[rev-vdW-DF2//r²SCAN+rVV10] SrF2 (111), reaction Sr* + NH3(g) → Sr(NH3)* at a top Sr atom (originally bonded to 7 F), 1.29 nm² cell (remark: not checked against measurements): reaction energy of the ligand's uptake = -0.51 eV
[PBEsol on HSE06 geometries] β-Ga2O3 (C2/m), Ag on Ga's site, charge +1, spin 1/2, on the Ga site with 6 O at a mean 2.00 Å, about C1 symmetry, nucleus: Ga with 6 O at 1.93 to 2.04 Å, 4.97 Å from the atom with the most spin (remark: the isotropic part lacks core polarization): ⁶⁹Ga isotropic hyperfine coupling = -19.3 MHz, dipolar hyperfine coupling T(⁶⁹Ga) (A∥ = A_iso + 2T) = 0.66 MHz
[rev-vdW-DF2] α-cristobalite SiO2(101) surface with 4.9 single silanol groups per nm², band of the O-H stretch of weakly hydrogen-bonded OH bonded to Ru and Si (one mode per cell) at the reacting site after the step Ru(chd)(CO)3 → Ru(chd)(CO)2* + CO (chd = 1,3-cyclohexadiene), 1.6 nm² cell (remark: not checked against measurements; the product may have lower forms): infrared intensity per cell for polarization perpendicular to the surface = 0.0 km/mol
[PBEsol ΔSCF on r²SCAN+rVV10 geometries] hydroxylated m-ZrO2(001) at a bridging OH coverage of 7.5 nm⁻², C atom (in C7H12HfNO; bonded to H, 2 C and Hf; one of 5 alike) of the adsorbed product of the step O-Hf(C5H5)(NMe2)2* + H2O → O-Hf(C5H5)(NMe2)(OH)* + HNMe2 (earlier: HfCp(NMe2)3 binds at O-H and loses NMe2 as HNMe2), coverage 0.93 per nm² (remark: not checked against measurements; the product may have lower forms): C 1s XPS chemical shift vs. C bonded to H, 2 C and Hf in the free HfCp(NMe2)3 molecule = -0.29 eV
[HSE06-D3(BJ)//r²SCAN+rVV10] H-covered 2×2 GaP(001) surface, neutral Se atom on P's site, one H on each dimer, 1.18 nm² cell (remark: r2SCAN+rVV10 missed its lab check; its electronic state is in doubt): E_seg from atomic layer 9 to atomic layer 3 (negative if favourable) = -0.20 eV, segregation energy from the ninth to the fifth atomic layer (negative if favorable) = -0.03 eV, E_seg (atomic layer 9 → 7, negative = favorable) = -0.04 eV
[HSE06 on r²SCAN+rVV10 geometries] sodium and gallium co-doped zinc blende ZnO, 4.17 at.% Na and 4.17 at.% Ga on the cation sublattice, stress-free, one quasi-random Zn44Na2Ga2O48 cell (remark: not checked against measurements): energy relative to the wurtzite phase = 33.3 meV per formula unit
[LAK on r²SCAN geometries] amorphous 10:1:1 indium-gallium-zinc oxide, O atom (bonded to 3 In and 1 Ga; 3.53 Å from the defect) at interstitial H (charge -1; as H on metal; nearest metals In at 1.8 Å, Ga at 2.3 Å, In at 2.9 Å, In at 2.9 Å and In at 3.7 Å) (remark: such values missed their lab check; a learned potential made the glass; usually not the lowest form at this charge): oxygen-17 quadrupolar coupling C_Q = -1.54 MHz
[LAK on r²SCAN geometries] amorphous 3:2:1 indium-gallium-zinc oxide, In atom (bonded to 5 O at 2.04 to 2.21 Å), defect-free, quenched sample 7 (remark: such values missed their lab check, which had only other elements; a learned potential made the glass): C_Q (e²qQ/h) of ¹¹⁵In = 128 MHz
[harmonic transition-state theory on RPBE//rev-vdW-DF2] the reaction RuCl2(CO)3* → RuCl(CO)3* + Cl* on Ru(0001) precovered with 7.9 O per nm², 1.02 nm² cell (remark: the barrier may be too high, as the path starts above the reactants' lowest state; may be too fast, as any rise to the separated fragments isn't counted): lg(k_fwd/s⁻¹) at 200 °C = 6.5, lg(k_fwd/s⁻¹) at 300 °C = 7.6, lg(k_fwd/s⁻¹) at 400 °C = 8.3, common logarithm of the reaction probability per surface collision from the gas phase at 300 °C, layer blocking not included = -8.6
[PBEsol on HSE06 geometries] monoclinic HfO2 (#14), defect pair of a Lu atom occupying a Hf lattice site and a Zr atom occupying a Hf lattice site (LuHf–ZrHf), charge +1, spin 1, about C1 symmetry: integrated spin density summed over all Hf sites = -0.05 electrons, integrated spin density summed over all Lu sites = 0.03 electrons, integrated spin density summed over all O sites = 2.04 electrons, integrated spin density summed over all Zr sites = -0.01 electrons
[r2SCAN meta-GGA] O vacancy near the interface of SiO2 on polar 4H-SiC surfaces, 3.1 Å into the amorphous SiO2 from interface 1, the Si face, (0001), of 4H-SiC against SiO2, total charge 0, reaction: Si-Si + NH3 → Si-NH2 + H-Si (remark: one path at one site in one model; the bonds that change differ from those named; an end point may not be fully relaxed; the reactants have a lower arrangement; not checked against measurements): energy of the initial state with respect to the neutral site plus free NH3 = 0.66 eV
[PBEsol on HSE06 geometries] Si, defect pair of a substitutional Sn dopant and the Cr interstitial (Sn_Si–Cr_i), charge +1, spin 5/2, about C2v symmetry, nucleus: Si with 3 Si at 2.32 to 2.39 Å, 1 Cr at 2.51 Å and 1 Sn at 2.61 Å, 2.51 Å from the atom with the most spin, mean of 2 alike: net unpaired spin inside the atomic Voronoi polyhedron = 0.130 electrons